When bis(cyclopentadienyl)cobalt adsorbed on a full inhibitor layer of acetic acid (bound by AcOH → C2H3O2* + ½ H2; 7.6 per nm²), less one molecule per cell, on bare Ru(0001) (1.57 nm² cell) is calculated with transition-state theory on r²SCAN+rVV10 (remark: not checked against measurements; with estimated vibrations), the log10 of the molecular desorption rate constant in s⁻¹ at 150 °C is 12.5.
We ran transition-state theory on HSE06-D3(BJ)//r²SCAN+rVV10 on H2 adsorbed on amorphous HfO2 with 6.7 OH per square nanometre, following O-H* + WF6 → O-WF5* + HF (cell footprint 1.19 nm²) (remark: not checked against measurements; one patch of a glass that a learned potential made; the precursor's own reaction is doubtful) and found that its log10 of the molecular desorption rate constant in s⁻¹ at 150 °C is 12.9, its log10 of the molecular desorption rate constant in s⁻¹ at 250 °C is 13.0, its log10 of the molecular desorption rate constant in s⁻¹ at 350 °C is 13.1 and its log10 of the molecular desorption rate constant in s⁻¹ at 450 °C is 13.1.
We ran transition-state theory on optB88-vdW//r²SCAN+rVV10 on tricarbonyl(trimethylenemethane)ruthenium adsorbed on a full inhibitor layer of octylphosphonic acid (bound by OctPO3H2 + OH* → PC8H18O3* + H2O; 4.1 per nm²), less one molecule per cell, on a-SiO2 with a surface OH coverage of 4.1 per nm² (cell footprint 1.45 nm²) (remark: not checked against measurements; one patch of a glass that a learned potential made; the reference layer relaxed to a lower form; the slab has a lower form; with estimated vibrations) and found that its log10 of the molecular desorption rate constant in s⁻¹ at 150 °C is 9.8, its log10 of the molecular desorption rate constant in s⁻¹ at 250 °C is 11.3 and its log10 of the molecular desorption rate constant in s⁻¹ at 350 °C is 12.3.